DFT results

| Crystal | Case | Method | Remark | Theoretical mean energy of the third-lowest majority-spin impurity band in the gap (above the valence band edge) [eV] | Theoretical bottom of the third-lowest majority-spin impurity band in the gap (above the valence band edge) [eV] | Theoretical top of the third-lowest majority-spin impurity band in the gap (above the valence band edge) [eV] | Filling of the third-lowest majority-spin impurity band in the gap [%] | Share on Mo of the third-lowest majority-spin impurity band in the gap [%] | Share on Mo's neighbors of the third-lowest majority-spin impurity band in the gap [%] |
|---|---|---|---|---|---|---|---|---|---|
| rutile GeO<sub>2</sub> (P42/mnm) doped with Mo on 2.08% of the Ge sites (7.5×10²⁰ cm⁻³) | neutral dopants in a periodic supercell, undoped r2SCAN lattice parameters, without SOC | LAK on r2SCAN geometries | not checked against measurements | 2.83 | 2.82 | 2.83 | 0.0 | 77 | 19 |